Calculated properties

Within HSE06+D3(BJ), As4O2S2TeSe [Cm] is found to have a calculated smallest direct gap of 1.412 eV and a hole mass (harmonic mean over directions) of 0.444 m_e.
CsBrF2 [No. 166] was studied in DD-RSH-CAM, where its calculated smallest direct gap equals 8.373 eV.